Simulation summary

niobium chromium tin germanide (NbCr6Sn5Ge) (P-6m2, #187)
functional: r2SCAN meta-GGA
mean density of states in a window of roughly ±0.4 eV centred on EF: 0.997 states/eV per atom

Ca-Cu-Bi compound CaCuBi (P6_3mc, #186)
functional: r2SCAN meta-GGA
remark: doubtful: it relaxed to a cell whose proportions differ from the given one's by over 8%
elastic stiffness coefficient c33: 39.43 GPa
elastic stiffness coefficient c44: 26.82 GPa
Poisson's ratio (Hill): 0.213
longitudinal wave velocity of the polycrystalline aggregate: 3.453 km s⁻¹
speed of sound (shear waves, polycrystal): 2.085 km s⁻¹
Debye temperature (elastic): 235.3 K

Cs2Tl3Br5 (C2/m), Se substituting for Br (next to 2 Tl), 1 in 15
functional: AM05
computed width of the largest electronic gap close to EF: 2.002 eV
computed HOMO-LUMO gap: 0.321 eV

La-Pd-Zn compound LaPd4Zn (Cmmm, #65), neutral zinc vacancy defect (v_Zn), 36-atom simulation cell, with respect to the elemental phases
functional: r2SCAN meta-GGA
ΔEf: 2.26 eV